[HSE06] CuAu-ordered InAlAs2 (P-4m2), Si on Al's site: (+/0) thermodynamic transition level above the valence band edge = 1.53 eV, (+/0) thermodynamic transition level below the conduction band edge = 0.00 eV
[r2SCAN] W-Be compound WBe12 (I4/mmm), (101)-oriented surface, top layer half a plane of Be, then Be and 4 Be: work function φ = 4.70 eV
[HSE06] barium palladium sulfide BaPd2S4 (P21/m), (001)-oriented surface, top layer half a plane of Ba2S2, then S, from the bulk band edges: IP = 3.85 eV
[r2SCAN] bismuth oxyselenide (Bi2O2Se) (I4/mmm), (103)-oriented surface, top layer O, then Bi, from the bulk band edges: electron affinity = 4.15 eV
[r2SCAN+rVV10] lead yttrium iodide PbY2I2 (R-3m): hull distance = 0.0 meV per atom, energy of cohesion = 4.20 eV per atom, mass density = 5.99 g cm⁻³, formation enthalpy with spin-orbit coupling = -1.265 eV per atom
[r2SCAN on a learned potential's paths] CdCu2S2Se2Si (C2), copper vacancy hopping, ion charge: 1, path: the easiest that leads in all three directions: 3D migration barrier = 0.91 eV
[r2SCAN] Sc5As2Se (Pnma), (100) surface, ending in 2 Sc over Se and, on the other side, ending in 2 As over Sc: surface energy averaged over both terminations = 1.16 J/m^2, mean tensile surface stress τ (in-plane average) = 1.2 N/m
[r2SCAN+rVV10] Sr6IrPt (Amm2): exfoliation energy per unit area = 45.2 meV Å⁻², exfoliation energy E_exf = 238 meV per atom, Fermi-level DOS of the isolated layer = 0.30 per eV per atom, monolayer work function = 2.79 eV, single-layer thickness (outermost atoms, center to center) = 4.60 Å
[r2SCAN+rVV10] Ba5As3 (P63/mcm), (10-11) surface, ending in BaAs over Ba and, on the other side, ending in Ba over As: surface energy averaged over both terminations = 0.64 J/m^2, mean tensile surface stress τ (in-plane average) = 0.0 N/m
[r2SCAN with HSE06 band edges] calcium magnesium oxide Ca2MgO3 (P-3m1), Co_Mg, in the growth limit that most favours this defect: ΔH_f (E_F = E_VBM + E_g/2) = 0.03 eV
[r2SCAN] LaScCu2Si2 (P-3m1), (0001) surface, ending in half a plane of La over Si: isotropic part of the surface stress tensor (positive for tension) = 1.4 N/m
[r2SCAN+rVV10] ordered Ba0.5Sr0.5Cu (P63mc): layer strain upon isolation from the bulk = -0.3 %, interlayer d-spacing of the bulk = 8.01 Å, shortest distance between atoms in adjacent layers = 4.66 Å